pristine Mo(110), ordered monolayer of the alkyne C14H26 (R-C≡CH → RCC* + ½ H2, R = dodecyl), Γ = 4.09 molecules nm⁻², 2/cell by optB88-vdW on rev-vdW-DF2 geometries (remark: not checked against measurements; noisy by about 0.05 eV) -> work function of the uncoated surface 4.85 eV
HfO2(-111) (monoclinic, fluorinated surface, 18.3 F/nm²), ligand transfer F* + AlCl3 → Cl* + AlFCl2, which hands Cl to a top Hf atom (originally bonded to 5 F and 3 O), periodic surface cell, 1.31 nm² in area by r2SCAN+rVV10 (remark: other bonds change too; the starting site has a lower form; the surface is metastable, as it has a lower form) -> length of the new Cl-Hf bond in the product 2.35 Å
a-InGaZnO4 model prepared by cooling at 270 K/ps, O atom (bonded to 1 In, 1 Ga and 1 Zn at 1.84 to 2.10 Å), pristine structure from quench run 3 by HSE06 on r2SCAN geometries (remark: such values missed their lab check; a learned potential made the glass; the sign means little, as η is near 1) -> quadrupole coupling C_Q of ¹⁷O -4.30 MHz
gas-phase reaction Si(CH3)3(OCH(CH2N(CH3)2)(CH3)) → CH3N(CH3)CH2C(CH3)O + SiH(CH3)3 by transition-state theory on ωB97M-V//PBE0-D3(BJ) with Lindemann falloff (remark: this method missed its lab check on main-group rates) -> log10 of the rate constant in s⁻¹ (300 °C, in 100 Pa of N2) -13.8
NiSi(010) (clean surface, Pnma indexing, b = shortest axis), C atom (in CF; bonded to F, and to 2 Si and Ni of the surface) of reacted CF2 (split into CF (on Ni and Si) and F (on Si)), adsorption density 0.89 nm⁻² by PBEsol ΔSCF on r2SCAN+rVV10 geometries (remark: not checked against measurements; the thin slab distorts; the surface is metastable, as it has a lower form; other products may be lower) -> core-level C 1s binding-energy shift (relative to C bonded to 2 F in gaseous CF2, after adding the adsorbate-free surface's work function) -8.81 eV
Ni2Al3 (space group P-3m1), H_i center, p(H2) = 1 bar, compound formation neglected by RPBE on rescaled r2SCAN geometries (remark: not checked against measurements) -> log10 of the solubility in H atoms per host atom (100 °C) -10.4, log10 of the solubility in H atoms per host atom (400 °C) -7.2, log10 of the solubility in H atoms per host atom (800 °C) -5.7
B2 PdIn by r2SCAN+SOC (remark: not checked against measurements) -> product ρλ of resistivity and mean free path (constant mean free path) 9.06 ×10⁻¹⁶ Ω m²
otherwise bare Si(001)-(2×1) with one Sb atom immediately beneath the site, reaction H* + H* → H2(g) (recombinative desorption) at neighbouring atoms of two dimers in one row (Si-H and Si-H), slab model with a 2.36 nm² lateral cell by HSE06-D3(BJ)//r2SCAN+rVV10 (remark: r2SCAN+rVV10 missed its lab check on barriers; its electronic state is in doubt) -> activation barrier 2.16 eV, reverse barrier (from the adsorbed products) 0.20 eV
a free-standing (100) film of 12 cation layers cut from rock salt (Fm-3m) GaN, bare by r2SCAN+rVV10 (remark: not checked against measurements; the k-mesh can miss a band edge) -> electron affinity (from the bulk band edge, mean of both faces) 3.77 eV
gaseous Zr(NH2), name: amidozirconium by CCSD(T)//ωB97X-D3(BJ) (remark: not checked against measurements; a ground state's spin is unsure; not a one-electron transition, so may not be a spectrum's first strong band) -> vertical electron affinity 0.36 eV
the reaction SiBr3Cl* → SiBr3* + Cl* on Si-terminated C54-TiSi2(111) by harmonic transition-state theory on RPBE//rev-vdW-DF2 -> log10 of the backward rate constant in s⁻¹ (300 °C, per site at unit coverages) 1.5, log10 of the reaction probability per collision from the gas (300 °C) -14.1
the gas-phase reaction Zn(C2H5)(hfac) → Zn(C2H5) + hfac, hfac: hexafluoroacetylacetonate by optB88-vdW//PBE0-D3(BJ) (remark: not checked against measurements) -> reaction enthalpy at 298 K 402.0 kJ/mol
pair of neutral B and Sn atoms in vacuum, lowest electronic state found, head-on collision, vs. center-of-mass energy by scalar-relativistic ωB97M-V (remark: not checked against measurements) -> distance of closest approach (at 1000 eV) 0.399 Å, distance of closest approach (at 3000 eV) 0.2527 Å
pristine Ru(0001), C atom (bonded to 2 H, N and C; C-N 1.47 Å, C-C 1.52 Å; one of 3 alike) of intact adsorbed Hf(NEtMe)4, adsorption density 0.63 nm⁻² by PBEsol ΔSCF on r2SCAN+rVV10 geometries (remark: its lab check passed, but had no case like this) -> core-level C 1s binding energy (from the Fermi level, calibrated to one measured line) 285.34 eV
aqueous [Cu(C3H4N2)(OH)] complex, linear, singlet, ligand bound by 1 ring N, protonated at ring N; ligand, in any protonation state: imidazole by ωB97M-V/SMD//B3LYP-D4 with no outer waters -> HOMO energy -8.851 eV, LUMO energy (may be a diffuse state) 0.852 eV, continuum solvation energy -99.1 kJ/mol, dipole moment 13.74 D
gas-phase DI channel e⁻ + SiH2FCl → 2e⁻ + SiHFCl⁺ + H by CCSD(T)//ωB97X-D3(BJ) (remark: not checked against measurements) -> thermochemical threshold energy at 0 K 12.02 eV
reaction HCl + Si(OH)3(OAl(OH)2(H2O)) → Si(OH)4 + AlCl(OH)2(H2O) in aqueous solution, pure water as a continuum only, non-dissociated solutes at 1 mol/L by ωB97M-V/C-PCM//B3LYP-D4 (remark: checked against only a few measurements) -> Gibbs energy of reaction at 25 °C -11.7 kJ/mol
dissociation of adsorbed Ti(N(CH3)2)3 into adsorbed Ti(N(CH3)2)2 and N(CH3)2 on Al-terminated Al3Ti(110) by r2SCAN+rVV10//rev-vdW-DF2 (remark: the same calculation in rev-vdW-DF2 missed its lab check; the program warned about an electronic state) -> activation barrier from the adsorbed reactant 1.05 eV
CCH2CHC/Ir(111) adsorption system by RPBE//rev-vdW-DF2 (remark: the same calculation in rev-vdW-DF2 missed its lab check) -> formation energy (against CH4(g) and H2(g)) 4.83 eV
β-Si3N4(0001) slab capped with 6.0 NH2/nm² and 6.0 NH/nm², etch step (*N)2(*NH)Zr(NH2) + HF(g) → (*N)2(*NH)ZrF + NH3(g) (HF replacing NH2; Zr in place of the reacting Si atom; the site also has a dative bond to *NH), simulation box with 1.50 nm² in-plane area by transition-state theory on RPBE//r2SCAN+rVV10 (remark: r2SCAN+rVV10 missed its lab check on barriers; a barrierless path may exist; a higher saddle may lie on the way; the products lie above the transition state; the saddle covers only a later part of the step; the saddle may be that of another motion) -> log10 of the rate constant of crossing the barrier in s⁻¹ (from the start of the path, 25 °C) 9.9, log10 of the rate constant of crossing the barrier in s⁻¹ (from the start of the path, 250 °C) 11.2, log10 of the rate constant of crossing the barrier in s⁻¹ (from the start of the path, 600 °C) 11.8
Ga-doped Pd(100) (one substitutional dopant, site 1.9 Å below the surface) by rev-vdW-DF2 -> height of Ga above the clean surface's top atoms -1.89 Å, displacement of Ga from the lattice site 0.04 Å, distance from Ga to the nearest Pd 2.69 Å, Bader charge of Ga 0.74 e, largest displacement of a host atom 0.03 Å
reaction Co(acac)3(g) + 2/3 Si3H8(g) → CoSi2(s) + 2 CH3CCH(g) + 3 CH2CO(g) + 3 CO(g) + 37/6 H2(g), acac: acetylacetonate by r2SCAN+rVV10//rev-vdW-DF2 (remark: this method missed its lab check, putting depositions too far uphill) -> electronic reaction energy 13.26 eV, reaction free energy with each gas at 1 bar (200 °C) 2.91 eV, reaction free energy with each gas at 1 bar (300 °C) 1.08 eV, reaction free energy with each gas at 1 bar (400 °C) -0.75 eV
rutile TiO2 with 1 Sr for Ti and 1 O vacancy in 16 formula units, lowest arrangement found, stress-free, space group Cm, the ideal rutile cell's axes a ≤ b by r2SCAN+rVV10 (remark: this method missed its lab check; the rutile cell is partly reconstructed; the rutile cell can't hold a distortion that may lower it; the cell is polar, so this may be a frozen ferroelectric's response; undoped rutile TiO2 comes out much too soft) -> soft-mode frequency along a 68 cm-1, soft-mode frequency along b 68 cm-1, soft-mode frequency along c 67 cm-1, soft-mode share of the ionic permittivity along a 0.20, soft-mode share of the ionic permittivity along b 0.20, soft-mode share of the ionic permittivity along c 0.42
amorphous oxide with a metal composition of In:Ga:Zn = 3:1:2, Zn atom (neighbours O at 1.95, 1.99, 2.00, 2.07 and 2.46 Å; nearest metal Ga at 2.94 Å; 2.47 Å from the defect) at interstitial H (charge +1; as a hydroxyl; nearest metals Zn at 2.5 Å, Ga at 2.5 Å, In at 2.6 Å, In at 2.8 Å and In at 2.9 Å) by LAK ΔSCF on r2SCAN geometries (remark: not checked against measurements; a learned potential made the glass; without the cell's charged background, about 0.2 eV higher per unit of positive charge) -> core-level Zn 2p binding-energy shift (relative to its element's mean in the defect-free film) 0.39 eV
(3-aminopropyl)triethoxysilane adsorbed on bare Cu(111), coverage 0.67 per nm², intact by rev-vdW-DF2 (remark: the same calculation in r2SCAN+rVV10 missed its lab check) -> adsorption energy (negative if bound) -1.50 eV
gas-phase reaction Sb(OtBu)3 → Sb(OH)(OtBu)2 + Me2C=CH2 by ωB97M-V//PBE0-D3(BJ) (remark: not checked against measurements) -> reaction enthalpy at 298 K 60.7 kJ/mol, Gibbs energy of reaction at 298 K and 1 bar 2 kJ/mol, Gibbs energy of reaction at 500 K and 1 bar -40 kJ/mol, Gibbs energy of reaction at 700 K and 1 bar -83 kJ/mol
amorphous Ga2O3, O atom (bonded to 3 Ga; 2.24 Å from the defect) at an O vacancy (charge +2; the missing O was bonded to 4 Ga; nearest metals Ga at 2.1 Å, Ga at 2.2 Å, Ga at 2.3 Å, Ga at 2.4 Å and Ga at 3.3 Å) by LAK on r2SCAN geometries (remark: such values missed their lab check; a learned potential made the glass; the sign means little, as η is near 1) -> quadrupole coupling C_Q of ¹⁷O 4.95 MHz
formation of SiH3* and HCl* from SiH4* and Cl* on the Si-terminated (011) facet of PtSi (unit cell with b < a < c) by rev-vdW-DF2 (remark: a lower path, on which other bonds change too, may exist) -> Si-H distance in the transition state (breaking bond) 1.99 Å, H-Cl distance in the transition state (forming bond) 1.60 Å, magnitude of the transition state's imaginary frequency (rigid slab) 958 cm-1, net Bader charge on the adsorbate in the transition state -0.25 e, zero-point correction to the forward barrier -0.11 eV
gas-phase reaction SnH3Et → SnH2 + C2H6 by ωB97M(2)//PBE0-D3(BJ) (remark: not checked against measurements) -> reaction enthalpy at 298 K 54.9 kJ/mol
oxidative reaction of CH3C(O)OOH with the Si–Si linkage of the silicon model cluster Si(SiH3)(OH)2–SiH3 in aqueous medium, extra explicit H2O: 3, etchant: 1 mol/L, reaction type: multistep oxidation by LC-ωPBE-D3(BJ)/SMD//B3LYP-D4 (remark: this method missed its lab check; the change with temperature is unreliable) -> log10 of the Eyring rate per bond in s⁻¹ (80 °C, 1 mol/L of etchant) -2.7
4H-SiC/SiO2 heterostructure formed on the polar faces, Si atom (bonded to 1 O at 1.61 Å and 3 C at 1.84 to 1.98 Å; 2.2 Å from the defect's centre; 0.2 Å into the 4H-SiC from the interface at the C face (000-1) of 4H-SiC) at interstitial C (charge +2; 2.3 Å into the 4H-SiC from the interface at the C face (000-1) of 4H-SiC) in a stack by r2SCAN ΔSCF on HSE06 geometries (remark: atoms' shifts narrowly missed their lab check; one small model of the interface; the frozen core made Si's shifts 12% too large in test molecules) -> core-level Si 2p binding-energy shift (relative to the mean line inside the 4H-SiC without the defect) 2.08 eV
Ge(100)-(2×1) with 0.5 ML OH and 0.5 ML H (one of each on every dimer, OH all on one side of the row), band of the bend of OH bonded to Ge (4 modes per cell) at the reacting site before the step O-H* + SiMe3(NMe2) → O-SiMe3* + HNMe2, computational cell 1.3 nm² in area by GGA-PBEsol -> harmonic wavenumber (intensity-weighted mean) 919 cm-1